Calculated properties

Task: estimate the rev-vdW-DF2 result for Ru(acac)2(CO)2 adsorbed on Al/Ru-terminated RuAl(110) (acac: acetylacetonate).
Answer: shortest bond from adsorbate Ru to surface Ru 2.92 Å, shortest bond from adsorbate C to surface Ru 1.94 Å, shortest bond from adsorbate H to surface Ru 1.86 Å, shortest bond from adsorbate C to surface Al 2.37 Å, shortest bond from adsorbate O to surface Al 1.88 Å and shortest bond from adsorbate O to surface Ru 2.32 Å

Task: estimate the rev-vdW-DF2 result for atomic Ru adsorbed on Ru/Si-terminated CsCl-type RuSi(110) precovered with 14.4 Ru per nm² (surface cell area 0.97 nm²) (remark: the surface itself rearranges; the program warned about an electronic state).
Answer: shortest bond from adsorbate Ru to surface Ru 2.49 Å and shortest bond from adsorbate Ru to surface Si 2.87 Å